ωB97X-D3(BJ) predicts that the TS of the ligand exchange SiH2Cl2(g) + AlCl3(g) → SiHCl3(g) + AlHCl2(g) (singlet reaction channel) has a magnitude of the imaginary frequency of 148 cm-1, a Si-Al distance (additional bond between the two reactants) of 2.96 Å, a Si-Al Mayer bond order (additional bond between the two reactants) of 0.15 and a total Hirshfeld charge on the first reactant's atoms of 0.00 e.
ωB97X-D3(BJ) gives the transition state for the gas-phase protolysis reaction WCl5 + N2H4 → W(NH2NH)Cl4 + HCl (doublet path, step 1 of 2) a magnitude of the imaginary frequency of 67 cm-1, a Cl-H distance (additional bond between the two reactants) of 2.03 Å, a Cl-H Mayer bond order (additional bond between the two reactants) of 0.22, a total Hirshfeld charge on the first reactant's atoms of -0.43 e and a net spin population on the first reactant's atoms of 0.97.
ωB97X-D3(BJ) predicts that the transition state of the gas-phase ligand exchange HfCl4 + SiH3N(CH3)2 → Hf(N(CH3)2)Cl3 + SiH3Cl (singlet reaction channel) has a magnitude of the imaginary frequency of 105 cm-1 and a total Hirshfeld charge on the first reactant's atoms of -0.04 e.
ωB97X-D3(BJ) predicts that the first-order saddle point for formation of Ti(CH3)Cl2 and HCl from Ti(CH3)Cl3 and atomic H via gas-phase abstraction (on the doublet potential energy surface) has a magnitude of the imaginary frequency of 302 cm-1, a Ti-H distance (additional bond between the two reactants) of 1.93 Å, a Ti-H Mayer bond order (additional bond between the two reactants) of 0.43, a total Hirshfeld charge on the first reactant's atoms of -0.04 e and a net spin population on the first reactant's atoms of 0.54.
ωB97X-D3(BJ) predicts that the TS of the oxidative addition MoBr4(g) + NH3(g) → MoH(NH2)Br4(g) (singlet reaction channel) has a magnitude of the imaginary frequency of 1122 cm-1 and a total Hirshfeld charge on the first reactant's atoms of -0.06 e.
ωB97X-D3(BJ) gives the transition state of the gas-phase protolysis Rh(acac)3 + HCl → Rh(acac)2Cl + Hacac (singlet path; Hacac: acetylacetone (enol), acac: acetylacetonate) a magnitude of the imaginary frequency of 153 cm-1 and a total Hirshfeld charge on the first reactant's atoms of 0.33 e.
ωB97X-D3(BJ) predicts that the transition state of the gas-phase protolysis Ru(dmpd)2 + HCl → Ru(dmpd)Cl + Hdmpd (singlet path, step 2 of 2; Hdmpd: 2,4-dimethyl-1,3-pentadiene, dmpd: 2,4-dimethylpentadienyl) has a magnitude of the imaginary frequency of 156 cm-1 and a total Hirshfeld charge on the first reactant's atoms of 0.52 e.
ωB97X-D3(BJ) gives the transition state of the gas-phase oxidative addition Rh(acac)(CO) + NH3 → RhH(acac)(NH2)(CO) (singlet path; acac: acetylacetonate) a magnitude of the imaginary frequency of 888 cm-1 and a total Hirshfeld charge on the first reactant's atoms of 0.12 e.
ωB97X-D3(BJ) predicts that the transition state of the gas-phase reaction Ru(EtCp)2 + C6H5OH → Ru(OC6H5)(EtCp) + EtCpH (singlet path; second reactant: a molecular model of a phenolic hydroxyl; surface modeled: an oxidised carbon mask, or a resist; EtCpH: 1-ethylcyclopentadiene) has a magnitude of the imaginary frequency of 1184 cm-1 and a total Hirshfeld charge on the first reactant's atoms of 0.16 e.
ωB97X-D3(BJ) predicts that the transition state of the gas-phase abstraction Al(CH3CH(CH3)O)(CH3)2 + CH3 → Al(CH3CH(CH3)O)(CH2)(CH3) + CH4 (on the doublet potential energy surface) has a magnitude of the imaginary frequency of 1703 cm-1, a total Hirshfeld charge on the first reactant's atoms of 0.00 e and a net spin population on the first reactant's atoms of 0.47.
ωB97X-D3(BJ) gives the transition state (TS) of the reaction SiCl3(CH2CH2CH3)(g) + Si(OH)(NH2)3(g) → Si(NH2)3(OSiCl2(CH2CH2CH3))(g) + HCl(g) (singlet path; second reactant: a molecular model of a silanol on nitride; surface modeled: silicon nitride) a magnitude of the imaginary frequency of 166 cm-1 and a total Hirshfeld charge on the first reactant's atoms of -0.25 e.
ωB97X-D3(BJ) predicts that the transition state (TS) of the reaction SiCl(CH3)3(g) + Si(NH2)4(g) → Si(CH3)3(NHSi(NH2)3)(g) + HCl(g) (singlet path, step 2 of 2; second reactant: a molecular model of an amino group; surface modeled: silicon nitride) has a magnitude of the imaginary frequency of 321 cm-1 and a total Hirshfeld charge on the first reactant's atoms of -0.13 e.
ωB97X-D3(BJ) predicts that the transition state of the gas-phase reaction RuO4 + SiF(OH)(OSiH3)2 → RuO3(OSiF(OSiH3)2)(OH) (singlet path; second reactant: a molecular model of a silanol beside a fluoride; surface modeled: silica) has a magnitude of the imaginary frequency of 885 cm-1 and a total Hirshfeld charge on the first reactant's atoms of 0.20 e.
ωB97X-D3(BJ) gives the transition state of the gas-phase reaction Hf(N(CH3)2)3Cp + cyclo[NHSiH2NHSiH2] → Hf(cyclo[NSiH2NHSiH2])(N(CH3)2)3 + CpH (singlet path; second reactant: a molecular model of a silazane ring of two Si; surface modeled: silicon nitride) a magnitude of the imaginary frequency of 1289 cm-1 and a total Hirshfeld charge on the first reactant's atoms of 0.02 e.
ωB97X-D3(BJ) predicts that the TS of the ligand exchange RuF5(g) + AlH3(g) → RuHF4(g) + AlH2F(g) (quartet path) has a magnitude of the imaginary frequency of 47 cm-1, a total Hirshfeld charge on the first reactant's atoms of 0.25 e and a net spin population on the first reactant's atoms of 2.98.
ωB97X-D3(BJ) predicts that the transition state of the gas-phase ligand exchange SiH3N(CH3)2 + Al(N(CH3)2)3 → SiH2(N(CH3)2)2 + AlH(N(CH3)2)2 (singlet reaction channel) has a magnitude of the imaginary frequency of 126 cm-1, a N-Al distance (additional bond between the two reactants) of 2.00 Å, a N-Al Mayer bond order (additional bond between the two reactants) of 0.55, a Si-Al distance (additional bond between the two reactants) of 2.58 Å, a Si-Al Mayer bond order (additional bond between the two reactants) of 0.16 and a total Hirshfeld charge on the first reactant's atoms of 0.07 e.
ωB97X-D3(BJ) predicts that the transition state of the gas-phase oxidative addition Rh(MeCp) + H2O → RhH(MeCp)(OH) (triplet channel) has a magnitude of the imaginary frequency of 1101 cm-1, a total Hirshfeld charge on the first reactant's atoms of 0.15 e and a net spin population on the first reactant's atoms of 1.76.
ωB97X-D3(BJ) gives the transition state of the gas-phase abstraction Ir(MeCp)(cod) + H → Ir(cyclo[C(CH2)CHCHCHCH])(cod) + H2 (doublet path; cod: 1,5-cyclooctadiene) a magnitude of the imaginary frequency of 1488 cm-1, a total Hirshfeld charge on the first reactant's atoms of 0.02 e and a net spin population on the first reactant's atoms of 0.56.
ωB97X-D3(BJ) predicts that the TS of the ligand exchange TiI4(g) + Si2H6(g) → TiHI3(g) + SiH3SiH2I(g) (singlet reaction channel) has a magnitude of the imaginary frequency of 201 cm-1, a Ti-Si distance (additional bond between the two reactants) of 2.63 Å, a Ti-Si Mayer bond order (additional bond between the two reactants) of 0.45, a Ti-H distance (additional bond between the two reactants) of 2.03 Å, a Ti-H Mayer bond order (additional bond between the two reactants) of 0.23 and a total Hirshfeld charge on the first reactant's atoms of -0.06 e.
ωB97X-D3(BJ) predicts that the transition state of the gas-phase ligand exchange Rh(cod)Cp + AlCl3 → Rh(cod)Cl + AlCpCl2 (singlet path, step 1 of 2; cod: 1,5-cyclooctadiene) has a magnitude of the imaginary frequency of 38 cm-1 and a total Hirshfeld charge on the first reactant's atoms of 0.35 e.
ωB97X-D3(BJ) gives the transition state for the gas-phase silylation reaction TiCl4 + SiH2Cl2 → Ti(SiHCl2)Cl3 + HCl (singlet reaction channel) a magnitude of the imaginary frequency of 478 cm-1, a Ti-H distance (additional bond between the two reactants) of 2.01 Å, a Ti-H Mayer bond order (additional bond between the two reactants) of 0.15, a Cl-Si distance (additional bond between the two reactants) of 2.87 Å, a Cl-Si Mayer bond order (additional bond between the two reactants) of 0.13 and a total Hirshfeld charge on the first reactant's atoms of -0.03 e.
ωB97X-D3(BJ) gives the TS of the ligand exchange AlH(CH3)2(g) + Zn(C2H5)2(g) → AlH(C2H5)(CH3)(g) + Zn(C2H5)(CH3)(g) (singlet reaction channel) a magnitude of the imaginary frequency of 85 cm-1, a Al-Zn distance (additional bond between the two reactants) of 2.42 Å, a Al-Zn Mayer bond order (additional bond between the two reactants) of 0.19 and a total Hirshfeld charge on the first reactant's atoms of -0.16 e.
ωB97X-D3(BJ) predicts that the TS of the oxidative addition Ru(C6H6)(g) + H2O(g) → RuH(C6H6)(OH)(g) (triplet channel) has a magnitude of the imaginary frequency of 1201 cm-1, a total Hirshfeld charge on the first reactant's atoms of 0.17 e and a net spin population on the first reactant's atoms of 1.73.
ωB97X-D3(BJ) predicts that the transition state of the gas-phase protolysis Ir(EtCp)(chd) + HI → Ir(chd)I + EtCpH (singlet path; EtCpH: 1-ethylcyclopentadiene, chd: 1,3-cyclohexadiene) has a magnitude of the imaginary frequency of 173 cm-1 and a total Hirshfeld charge on the first reactant's atoms of 0.57 e.